Simulation summary

IrCd2 [Fm-3m], on the lattice of IrIn2 / N12 / density of states within about 0.2 eV of the Fermi level: 0.431 states/eV per atom / mean Fermi velocity: 5.976 10⁵ m/s
NaAgF6 [R-3, #148] / PBEsol / static dielectric constant: 4.5
NaLi2BiBr6 [R-3] / r2SCAN (remark: without LO-TO splitting) / highest zone-center phonon: 251 cm⁻¹
Ga3AlNAs3 [Cm] / GFN1-xTB (tight binding) (remark: without LO-TO splitting) / highest zone-center phonon: 441 cm⁻¹
Ta2ZrWC2 [P3m1, #156] / r2SCAN / resistivity times mean free path, ρλ (along c): 89.20 10⁻¹⁶ Ω m²
η-AuSn4 [Ccce, #68], under biaxial strain of +1.6% in the (010) plane / PBEsol (remark: without LO-TO splitting) / highest zone-center phonon: 138 cm⁻¹
PdAuIn2 [P-3m1] / rSCAN / formation energy: -0.39 eV per atom
Zn2STe [P3m1], -1.5% uniaxial strain along [0001] / r2SCAN / energy relative to the unstrained cell: 1.789 meV/atom / uniaxial stress, positive in tension: -1.566 GPa
AcAg2BS4 [I222, #23], -2.4% strain applied along the [100] axis / r2SCAN / energy relative to the unstrained cell: 2.670 meV/atom / uniaxial stress, positive in tension: -1.758 GPa
K2RhO2F [P-3m1, #164] / HSE06 / computed band gap: 3.26 eV
Mo3Al2Cu3 [P-4m2, #115] / r2SCAN / density of states within about 0.2 eV of the Fermi level: 0.550 states/eV per atom
Sc4ZrCu [P4/mmm, #123] / PBEsol / volume: 21.1 Å³ per atom
La2Zn2AsSbO2 [P4mm, #99], under biaxial strain of +0.8% in the (001) plane / GAM / computed band gap: 0.29 eV
AgF2 [P2_1/c, #14], under biaxial strain of +1% in the (001) plane / r2SCAN (remark: without LO-TO splitting) / highest zone-center phonon: 478 cm⁻¹
orthorhombic NiGe [Pnma, #62], under biaxial strain of +0.8% in the (010) plane / HSE06 (remark: without LO-TO splitting) / highest zone-center phonon: 273 cm⁻¹
Sn3ZnO4 [Amm2, #38], under biaxial strain of -2% in the (001) plane / rVV10 / lowest optical phonon at the zone centre (negative if imaginary): 68.06 cm⁻¹